First-principles data

Task: estimate the harmonic transition-state theory on RPBE//rev-vdW-DF2 result for H loss from SiHCl3* to give SiCl3* and H* on the Si-terminated (112) facet of tetragonal-phase MoSi2 already carrying 16.9 F adatoms per nm² (1.24 nm² surface supercell) (remark: the surface itself rearranges; the layer rearranges into a higher form than its reference, and a lower one may exist; may include a further rebuilding of the surface; further bonds break past the saddle).
Answer: log10 of the reverse reaction rate per site in s⁻¹ at unit coverages and 300 °C -7.7 and log10 of the reactive sticking probability at 300 °C, assuming no blocking by the layer -42.2